r2SCAN+rVV10//rev-vdW-DF2 predicts that CH₃C(CH)NC* → CH₃CCH* + CN* on Co/Si-terminated CoSi(100) (remark: the same calculation in rev-vdW-DF2 missed its lab check; the slab's lower magnetic state isn't used) has an activation barrier from the adsorbed reactant of 0.94 eV.

optB88-vdW//rev-vdW-DF2 predicts that the elementary step Ru(PF₂)(PF₃)₂* + * → Ru(PF₂)(PF₃)* + PF₃* on Ru(0001) (remark: the same calculation in rev-vdW-DF2 missed its lab check; an earlier saddle may be higher) has an activation barrier from the adsorbed reactant of 0.39 eV.

r2SCAN+rVV10//rev-vdW-DF2 predicts that CH₃CH* dissociation to CH₃* and CH* on the Si termination of ZrSi₂(021) (c < a < b setting) (remark: the same calculation in rev-vdW-DF2 missed its lab check) has an activation barrier from the adsorbed reactant of 2.10 eV.

optB88-vdW//rev-vdW-DF2 gives the Mo(NH)Cl₂(ad) → Mo(HCl)NCl(ad) step on the Mo/N termination of β-Mo₂N(001) (remark: the same calculation in rev-vdW-DF2 missed its lab check; only an estimate, as no saddle converged) an activation barrier from the adsorbed reactant of 2.07 eV.

optB88-vdW//rev-vdW-DF2 gives the reaction CNH* → NH* + C* on Co/Si-terminated CoSi2(110) (remark: the same calculation in rev-vdW-DF2 missed its lab check) an activation barrier from the adsorbed reactant of 1.03 eV.

RPBE//rev-vdW-DF2 gives the elementary step CH₃C(CH)O* + * → CH₃CO* + CH* on Ir(211) an activation barrier from the adsorbed reactant of 1.11 eV.

RPBE//rev-vdW-DF2 gives H elimination from cyclo[CH(SiH₂)CHCHCHCH]* to give cyclo[CH(SiH)CHCHCHCH]* + H* on the Si-terminated (011) face of RhSi in the MnP structure (b < a < c) an activation barrier from the adsorbed reactant of 0.47 eV.

optB88-vdW//rev-vdW-DF2 predicts that the reaction SiClI* → SiI* + Cl* on Si-terminated C49-TiSi2(021) (axes a < c < b) (remark: the same calculation in rev-vdW-DF2 missed its lab check; the saddle has no imaginary mode on a rigid slab; the surface itself rearranges) has an activation barrier from the adsorbed reactant of 0.21 eV.

r2SCAN+rVV10//rev-vdW-DF2 gives the CHCHCHCCH* → CHCHCH* + CHC* step on the Si-terminated IrSi(011) surface, indexed with b < a < c (remark: the same calculation in rev-vdW-DF2 missed its lab check) an activation barrier from the adsorbed reactant of 1.37 eV.

r2SCAN+rVV10//rev-vdW-DF2 predicts that the reaction CH3CHCH* → CH3CCH* + H* on Ru/Si-terminated CsCl-type RuSi(110) (remark: the same calculation in rev-vdW-DF2 missed its lab check) has an activation barrier from the adsorbed reactant of 0.89 eV.

RPBE//rev-vdW-DF2 gives CH₃CCH(ads) → CH₂CCH(ads) + H(ads) on TiN(100) with mixed N/Ti termination (remark: the reactant is unbound in this method, so this means little) an activation barrier from the adsorbed reactant of 1.10 eV.

RPBE//rev-vdW-DF2 gives the reaction SiCl* → Cl* + Si* on Si-terminated tetragonal MoSi2(112) precovered with 4.8 Si per nm² (simulation cell of 1.24 nm² in the surface plane) (remark: the barrier may be far too high, as the path may not begin at the reactant's lowest pose; the surface itself rearranges; a lower path, on which other bonds change too, may exist) an activation barrier from the adsorbed reactant of 1.19 eV.

rev-vdW-DF2 gives CHOH(ads) → COH(ads) + H(ads) on Ti₅Si₃(0001) with mixed Si/Ti termination (remark: this method missed its lab check; the program warned about an electronic state; the saddle is mainly another motion than the bond's breaking) an activation barrier from the adsorbed reactant of 0.85 eV.

RPBE//rev-vdW-DF2 predicts that the reaction SiH2Br* → SiH2* + Br* on Si-terminated tetragonal WSi2(112) has an activation barrier from the adsorbed reactant of 0.50 eV.

rev-vdW-DF2 predicts that N–Si bond scission of SiN* to N* + Si* over the Al/Co termination of CoAl(110) (remark: this method missed its lab check) has an activation barrier from the adsorbed reactant of 0.75 eV.

r2SCAN+rVV10//rev-vdW-DF2 gives (CH₃)₂NNH₂(a) → CH₃N(CH₂)NH₂(a) + H(a) on the Cu(111) facet (remark: the same calculation in rev-vdW-DF2 missed its lab check) an activation barrier from the adsorbed reactant of 1.21 eV and an energy of the transition state relative to the gas-phase reactant of 0.02 eV.

RPBE//rev-vdW-DF2 predicts that the surface reaction SiI₂CH₂CHCH₂* → SiICH₂CHCH₂* + I* on the Si-terminated PtSi(011) surface (axes b < a < c) has an activation barrier from the adsorbed reactant of 0.16 eV.

rev-vdW-DF2 gives AlF₂_ad → AlF_ad + F_ad on Al-terminated γ-TiAl (110) (remark: this method missed its lab check) an activation barrier from the adsorbed reactant of 0.61 eV.

r2SCAN+rVV10//rev-vdW-DF2 predicts that F–P bond scission of PF* to F* + P* over the Ni/Si termination of NiSi(111) (remark: the same calculation in rev-vdW-DF2 missed its lab check) has an activation barrier from the adsorbed reactant of 0.48 eV.

optB88-vdW//rev-vdW-DF2 predicts that the reaction Si2Cl6* → 2 SiCl3* on Ni-terminated δ-Ni2Si(100) (axes b < a < c) (remark: the same calculation in rev-vdW-DF2 missed its lab check; only an estimate, as no saddle converged) has an activation barrier from the adsorbed reactant of 0.37 eV and an energy of the transition state relative to the gas-phase reactant of -0.82 eV.

rev-vdW-DF2 predicts that the reaction SiCl2CH3* → CH3* + SiCl2* on Si-terminated TiSi(210) (axes b < c < a) (remark: this method missed its lab check) has an activation barrier from the adsorbed reactant of 1.36 eV.

RPBE//rev-vdW-DF2 gives CH₃CH₂CH₂CH(a) → CH₃CH₂CH₂C(a) + H(a) on the W(110) facet an activation barrier from the adsorbed reactant of 0.10 eV.

RPBE//rev-vdW-DF2 predicts that the ligand dissociation step CpAl(CH₃CH(CH₂)CH₃) → Al(CH₃CH(CH₂)CH₃) + Cp on NiAl(110) (Al/Ni-terminated, all species adsorbed) (remark: the saddle is mainly another motion than the bond's breaking) has an activation barrier from the adsorbed reactant of 0.44 eV.

optB88-vdW//rev-vdW-DF2 gives the reaction Al(acac)(CH3)* → Al(CH3)* + acac* on Mo(110) (acac: acetylacetonate) (remark: the same calculation in rev-vdW-DF2 missed its lab check; DFT didn't follow the whole path) an activation barrier from the adsorbed reactant of 0.59 eV.